{"formula": "CdTe (cadmium(II) telluride)", "case": "point defect Br_Te, charge +1, atom: Cd with 3 Te at 2.80 Å and 1 Br at 3.02 Å, 3.0 Å from the defect", "xc": "HSE06 ΔSCF on r2SCAN geometries", "remark": "such values missed their lab check, which had only other elements", "Cd 3d core-level binding energy shift from the defect-free crystal [eV]": 0.59}